Calculated properties

Task: estimate the r2SCAN meta-GGA result for an O atom (bonded to 1 Ga and 3 Zn; 3.33 Å from the defect) at an O vacancy holding one H (charge +1; as H on metal; the missing O was bonded to 2 Ga and 2 Zn; nearest metals Zn at 1.8 Å, Ga at 1.9 Å, Ga at 2.4 Å, Zn at 2.4 Å and Ga at 3.5 Å) in amorphous In-Ga-Zn-O (In:Ga:Zn = 1:3:6) (remark: not checked against measurements; a learned potential made the glass; without the cell's charged background, about 0.2 eV higher per unit of positive charge; with the core hole its sign may differ).
Answer: initial-state O 1s core-level binding energy shift relative to the O average in the defect-free film 0.12 eV and O 1s binding energy shift in the initial-state approximation, relative to the same atom without the defect 0.17 eV

Q: What does LAK on r2SCAN geometries give for a Zn atom (neighbours O at 1.87, 1.92, 1.94 and 2.46 Å; nearest metal Ga at 2.82 Å; 2.81 Å from the defect) at interstitial H (charge +1; as a hydroxyl; nearest metals Ga at 2.3 Å, Ga at 2.5 Å, Ga at 2.5 Å, Ga at 2.7 Å and Zn at 2.8 Å) in a-GaZnO (Ga:Zn = 2:1) (remark: such values missed their lab check; a learned potential made the glass; includes a lasting rearrangement of the glass)?
A: The C_Q(⁶⁷Zn) is 43.6 MHz and the electric-field-gradient (EFG) asymmetry η is 0.54.

Q: What does binary-encounter-Bethe (BEB) theory on G0W0 levels//ωB97X-D3(BJ) give for gaseous Al(NMe2)2 (name: bis(dimethylamido)aluminium) (remark: not checked against measurements)?
A: The rate coefficient for ionization by electron impact (Maxwell–Boltzmann distribution, k_BT_e = 2 eV) is 1.1e-15 m³/s, the rate coefficient for ionization by electron impact (Maxwell–Boltzmann distribution, k_BT_e = 3 eV) is 6.5e-15 m³/s, the rate coefficient for ionization by electron impact (Maxwell–Boltzmann distribution, k_BT_e = 5 eV) is 3.4e-14 m³/s and the rate coefficient for ionization by electron impact (Maxwell–Boltzmann distribution, k_BT_e = 10 eV) is 1.6e-13 m³/s.

Q: What does DFT (PBEsol) give for Bi interface diffusion at the Rh(111) ∥ α-Al2O3(0001) CSL interface (Al-terminated) (3:1 coincidence cell, rotation angle 30°, Al2O3 strained by -2.2% and -2.2%) (remark: the same calculation in r2SCAN missed its lab check; an idealized interface; the cell's two interfaces act on each other across the thin layer)?
A: The Q = E_f + Em along [-101] (E_f = 0 if no defect must form) is 2.49 eV, the Q = E_f + Em along [1-21] (E_f = 0 if no defect must form) is 2.49 eV, the minimum activation energy over directions, referenced to bulk diffusion is -1.02 eV and the activation energy in the easiest direction minus the bulk value, plus the segregation energy is -2.34 eV.

Q: What does r2SCAN+rVV10 give for the band of the Ru-C stretch of CH2 bonded to C and Ru (mixed with the skeletal bend at C bonded to three C and Ru; 2 modes per cell) at the reacting site after the step O-H* + Ru(EtCp)(dmpd) → O-Ru(dmpd)* + EtCpH (dmpd = 2,4-dimethylpentadienyl) on α-cristobalite SiO2(101) with 4.9 single silanols per nm² (1.6 nm² cell) (remark: the product may have lower forms)?
A: The mean bond length ⟨r⟩ of the stretching bonds is 2.100 Å, the Cartesian IFC between the bonded atoms in the bond direction is 7.6 eV/Å² and the share of the assigned vibration in the band is 44 %.

Task: estimate the rev-vdW-DF2 result for the reaction Zr(cyclo[C(CH2)CHCHCHCH])(MeCp)* → Zr(MeCp)* + cyclo[C(CH2)CHCHCHCH]* on Al-terminated D023-ZrAl3(110) (remark: this method puts whole depositions too far uphill).
Answer: energy change of the surface reaction, each species adsorbed on its own -0.57 eV

Q: What does RPBE//r2SCAN+rVV10 give for the reaction In* + 3 F* + 2 N2H4(g) → In vacancy + InF3(N2H4)2(g) at a top In atom (originally bonded to 3 O and 3 F) on fluorinated In2O3(111) surface of the bixbyite phase at a F coverage of 3.4 nm⁻² (1.78 nm² surface cell) (remark: not checked against measurements)?
A: The overall reaction energy, normalised to the number of atoms removed is 1.88 eV.

Q: What does r2SCAN meta-GGA give for Si dangling bond (Ge, O, Si back bonds) near the interface in HfO2/SiO2/Si0.5Ge0.5(001) strained to match Si (0.4 Å into the Si0.5Ge0.5 from interface 4, the lower (001) face of Si0.5Ge0.5 against SiO2, total charge 0, reaction: Si-H + HF → Si-F + H2) (remark: one path at one site in one model; not checked against measurements)?
A: The initial-state energy relative to the isolated neutral passivated site and gas-phase HF is -0.57 eV, the energy of the transition state with respect to a lone neutral passivated site and a free HF molecule is 1.03 eV, the EFS relative to isolated neutral passivated site + HF(g) is -1.56 eV and the energy of the separated products relative to the separated reactants is -1.37 eV.

Task: estimate the r2SCAN meta-GGA result for a Be-for-Ru substitution in RuSi (Pm-3m).
Answer: QTAIM atomic charge q(Be) 1.54 e, local magnetic moment on Be 0 Bohr magnetons, relaxation volume -2.0 Å3, minimum Be-Si distance 2.49 Å and minimum Be-Ru distance 2.86 Å

Task: estimate the r2SCAN+rVV10 result for the short-circuited Hf/wz-ZnO/Hf heterostructure with all layers (0001)-oriented (8 cation layers, hcp Hf electrodes strained to the film's in-plane lattice, single domain) (remark: not checked against measurements; an interface reacted; sensitive to the k-mesh; a band edge is near the Fermi level in r2SCAN+rVV10, so carriers may spill into the film).
Answer: mid-film electric displacement 86.5 μC cm⁻²

Task: estimate the r2SCAN+rVV10 result for the reaction In(CH3)3(g) + H* → In(CH3)2* + CH4(g) (exchange with a surface group; the molecule's C atom bonds to the surface group's H atom, and the rest of the molecule stays on the surface) at a surface In atom on H-terminated InN(0001) (fractional H surface coverage 0.75, slab supercell with 1.30 nm² surface area per side) (remark: not checked against measurements; a carrier lies partly on the slab's underside; its electronic state is in doubt; other bonds change too; the product isn't quite the equation's).
Answer: reaction energy ΔE, separated reactants → separated products -1.73 eV and desorption energy of the gas-phase product 0.19 eV

Task: estimate the LAK on r2SCAN geometries result for Sc-doped ZnO (P63mc, 1.39% of Zn sites substituted, 5.9×10²⁰ cm⁻³) (neutral dopants arranged periodically, fixed undoped r2SCAN cell, without spin-orbit interaction) (remark: not checked against measurements).
Answer: EF − EC 0.821 eV

Q: What does PBEsol ΔSCF on r2SCAN+rVV10 geometries give for a surface Hf atom (bonded to 6 O, and to Cl of the adsorbate; 1.1 Å below the adsorbate-free surface's top heavy atom; Hf-O 2.04 to 2.22 Å, Hf-adsorbate Cl 2.73 Å) beside intact adsorbed SiCl4 on (001)-oriented monoclinic HfO2 after surface hydroxylation (7.6 × 10¹⁴ OH/cm² in bridging sites) (surface concentration Γ = 0.95 nm⁻²) (remark: its lab check passed, but had no case like this; less sure for a transition metal in a compound)?
A: The ΔEB(Hf 4f7/2) relative to the substrate line is 0.45 eV.

Task: estimate the DLPNO-CCSD(T)/CBS//B3LYP-D4 plus ωB97M-V/SMD solvation result for the conversion of HCl + ZrF3(OSi(OH)3) to Si(OH)4 + ZrF3Cl in water (un-ionized molecules at 1 M in pure water, without explicit solvation) (remark: checked against only a few measurements).
Answer: Gibbs free energy change for the reaction at 25 °C -10.6 kJ/mol

Q: What does harmonic transition-state theory on rev-vdW-DF2 give for SiH3CH3* → SiH2CH3* + H* on Si-terminated PtSi(011) (b < a < c) with 15.8 Si nm⁻² preadsorbed (surface cell area 1.58 nm²) (remark: this method missed its lab check on clean surfaces' barriers; the surface itself rearranges; the layer rearranges into a lower form than its reference; an adsorbed state may be short-lived; the search may have missed a lower arrangement of the layer)?
A: The log₁₀(k_−1/s⁻¹), reverse step, per site with θ = 1 for each reacting adsorbate, T = 300 °C is -4.2.

Task: estimate the r2SCAN ΔSCF on r2SCAN+rVV10 geometries result for a surface Y atom (bonded to 5 O, and to Cl of the adsorbate; 1.3 Å below the adsorbate-free surface's top heavy atom; one of 2 alike) beside intact adsorbed MoO2Cl2 on bare bixbyite Y2O3(111) (coverage 0.52 per nm²) (remark: its lab check passed, but had no case like this; partly dissociated, with a bond stretched by over 18%; at best metastable, as a reacted form is lower; less sure for a transition metal in a compound).
Answer: ΔEB(Y 3d5/2) relative to the substrate line 0.27 eV, Y 3d5/2 BE shift from the substrate line (initial-state part only) 0.28 eV and Y 3d5/2 XPS shift due to final-state effects, measured from the substrate's own peak -0.01 eV

Q: What does transition-state theory on r2SCAN+rVV10 give for a single Ga adatom on Cu(110) (remark: this method missed its lab check on barriers)?
A: The single-path hopping rate in the most favourable direction at 25 °C is 8.8e+07 s⁻¹, the single-path hopping rate in the most favourable direction at 100 °C is 6.8e+08 s⁻¹, the single-path hopping rate in the most favourable direction at 250 °C is 6.9e+09 s⁻¹ and the single-path hopping rate in the most favourable direction at 400 °C is 2.5e+10 s⁻¹.

Task: estimate the HSE06 hybrid DFT result for a La–vacancy defect pair (La_Zr–Va_O) in HfZrO4 (Pc) (polar orthorhombic phase, Hf and Zr in alternate (001) planes, charge 0, spin 1/2, on the O site with 1 Hf and 2 Zr at a mean 2.11 Å, about C1 symmetry, nucleus: La with 7 O at 2.30 to 2.81 Å, part of the defect, 3.71 Å from the atom with the most spin) (remark: the isotropic part lacks core polarization).
Answer: smallest-magnitude principal value of the HFC tensor A(¹³⁹La) 333 MHz, principal ¹³⁹La hyperfine coupling of second-largest magnitude 336 MHz and principal ¹³⁹La hyperfine coupling of largest magnitude 463 MHz

Task: estimate the r2SCAN+rVV10//rev-vdW-DF2 result for AlH(CH3)* on Al-terminated θ-CuAl2(001) with 2.2 dmap/nm² (1.83 nm² cell, dmap: 1-dimethylamino-2-propoxide) (remark: the same calculation in rev-vdW-DF2 missed its lab check on clean surfaces; the surface itself rearranges; the clean surface's cell may differ in width).
Answer: ΔE_ads relative to the clean surface (positive = weaker adsorption) -0.17 eV

Task: estimate the r2SCAN meta-GGA result for Au diffusion via vacancies in NbN (P-6m2) (N sublattice, paired with V_N, rich limits at the elemental references or the onset of spontaneous vacancy formation, other compounds not considered) (remark: this method missed its lab check; diffusion in real samples may be far faster).
Answer: Ea for diffusion, equilibrium cv, Nb-rich 4.67 eV and Ea for diffusion, equilibrium cv, N-rich 7.33 eV

Q: What does DD-PBE0 on HSE06 geometries give for a Ca–Sn defect pair (Ca_Ga–Sn_Ga) in GaN (charge +1, spin 1/2, about C1 symmetry, nucleus: Ga with 4 N at 1.92 to 1.96 Å, 1.96 Å from the atom with the most spin)?
A: The ⁶⁹Ga quadrupole coupling constant is 21.0 MHz and the spin density integrated over the atom's Voronoi cell is -0.007 electrons.

Q: What does HSE06 ΔSCF give for a Si atom (bonded to 1 H at 1.48 Å and 3 O at 1.62 to 1.63 Å; 2.6 Å from the defect's centre; 2.3 Å into the amorphous SiO2 from the interface at the Ga face (0001) of GaN) at an O vacancy (charge +2; 2.5 Å into the amorphous SiO2 from the interface at the Ga face (0001) of GaN) in a stack of polar-oriented GaN with SiO2 overlayers (remark: atoms' shifts narrowly missed their lab check; one small model of the interface; a bond of the stack has broken; this charge may be bound only by the small cell; the frozen core made Si's shifts 12% too large in test molecules)?
A: The Si 2p binding energy shift relative to the average inside the defect-free amorphous SiO2 is -0.23 eV.

Q: What does r2SCAN on HSE06 geometries give for a Mg–H defect pair (Mg_C–H_i) in C (Fd-3m) (charge state +1, S = 1, approximately C_3v symmetry) (remark: such values missed their lab check; not corrected for spin contamination)?
A: The axial ZFS DSS from the spin-spin interaction alone is 1905 MHz and the magnitude of the transverse zero-field splitting from dipolar spin-spin coupling alone is 0.00 MHz.

Q: What does HSE06 band edges on the r2SCAN+rVV10 line-up give for a shorted capacitor of polar (Pca21) Hf0.5Zr0.5O2 (111) between Ru(0001) electrodes (6 cation planes thick, ordered alloy, hcp Ru strained to fit the film, abrupt single-domain model, polarization counted from cubic fluorite, with Sc in place of all the outermost cations and 1/2 O removed for each outermost cation at its top interface, polarized toward the top interface) (remark: this method missed its lab check)?
A: The electron barrier height for polarization directed away from the interface is 2.23 eV, the conduction-band offset from the electrode Fermi level (P toward the interface) is 2.54 eV, the hole barrier height for polarization directed away from the interface is 3.49 eV and the hole Schottky barrier height with polarization pointing toward the interface is 3.17 eV.

Q: What does r2SCAN molecular dynamics give for the recoil ejection of GeCl from the surface of Si0.5Ge0.5(100)-(2×1), with one H on each dimer atom, then modified (H replaced by Cl: 6.5 per nm²) (kick along the outward normal to the group GeCl as a whole, which has 3 Ge-Si bonds to the surface and whose Ge lies 2.09 Å below the highest atom, 1.22 nm² cell at 0 K, one trajectory after a recoil of 7.902 eV)?
A: The GeCl center-of-mass kinetic energy along the surface normal at 14.89 fs is 6.98 eV, the GeCl center-of-mass kinetic energy along the surface normal at 30.22 fs is 5.11 eV, the GeCl center-of-mass kinetic energy along the surface normal at 47.61 fs is 3.33 eV, the GeCl center-of-mass kinetic energy along the surface normal at 72.01 fs is 2.31 eV, the GeCl center-of-mass kinetic energy along the surface normal at 95.86 fs is 1.75 eV and the GeCl center-of-mass kinetic energy along the surface normal at 127.66 fs is 1.22 eV.

Q: What does r2SCAN+rVV10 give for the TiN/o-Hf0.5Zr0.5O2/TiN stack in short circuit ((001)-oriented Pca2_1 film, Ti-terminated (111) electrodes) (8 cation planes thick, ordered alloy, rock-salt TiN strained to fit the film, abrupt single-domain model, polarization counted from cubic fluorite, polarized from bottom to top, with one added O atom between cation planes 3 and 4 from the bottom, one per 79 Å², neutral cell) (remark: not checked against measurements; the film became distorted at an interface)?
A: The d(O–Zr) from the added O to the nearest Zr, relaxed is 2.09 Å, the distance from the added O to the nearest O (after relaxation) is 2.33 Å and the d(O–Hf) from the added O to the nearest Hf, relaxed is 2.08 Å.

Task: estimate the PBEsol on HSE06 geometries result for a Rh-for-Zn substitution in ZnO (charge +2, spin 1/2, about Cs symmetry, nucleus: Rh with 5 O at 1.89 to 2.05 Å, part of the defect and with the most spin) (remark: transition-metal guests' couplings missed their lab check; the orbital term is left out, and may be large).
Answer: isotropic hyperfine constant a_iso of rhodium-103 26.2 MHz and anisotropic ¹⁰³Rh hyperfine constant b (A∥ = a + 2b) 22.4 MHz

Task: estimate the r2SCAN meta-GGA result for an O atom (bonded to 2 In and 1 Ga at 1.79 to 2.17 Å) in a-InGaO (In:Ga = 1:5) (pristine, quenched model 8) (remark: such values missed their lab check; a learned potential made the glass).
Answer: ¹⁷O quadrupolar coupling constant C_Q 5.44 MHz and electric-field-gradient (EFG) asymmetry η 0.49

Task: estimate the r2SCAN ΔSCF on r2SCAN+rVV10 geometries result for a C atom (bonded to H and 2 C) of intact adsorbed hexafluoroacetylacetone (enol) on a-Al2O3 (7.2 F/nm²) (surface concentration Γ = 0.90 nm⁻²) (remark: its lab check passed, but had no case like this; one small patch, and a learned potential made the glass; the surface is metastable, as it has a lower form; less sure, as electrons probably drifted into a level that the hole pulls down).
Answer: C 1s core ionization energy (relative to the vacuum level of the surface with no adsorbate, calibrated using one experimental peak) 291.91 eV

Task: estimate the HSE06 at r2SCAN's lattice result for a C–O defect pair (C_i–O_i) in 4H-SiC (P63mc) (polytype 4H, total charge Q = -1, local symmetry Cs).
Answer: bond length r(C–C) in the defect center 1.406 Å and O–C bond length at the defect 1.411 Å

Task: estimate the TASK result for an O monovacancy close to the am-SiO2/beta-Ga2O3(-201) heterointerface (distance to interface 1 = 3.0 Å, in a-SiO2, Si coordination number 2) (remark: one site in one model; not converged with the cell's size; the same calculation in HSE06 missed its lab check).
Answer: spacing of the (q/q−1) and (q+1/q) charge transition levels, U_eff = ε(q/q−1) − ε(q+1/q), at q = +1 -2.78 eV

Q: What does DFT (PBEsol) give for Au located at the Σ5 (001) twist grain boundary of bcc Mo (solute concentration at the boundary of 1 atom/0.99 nm²) (remark: only its sign in r2SCAN was checked against measurements)?
A: The Rice-Wang change in cleavage work per impurity atom (negative when embrittling), impurity at its minimum-energy site on either cleaved surface is -1.42 eV.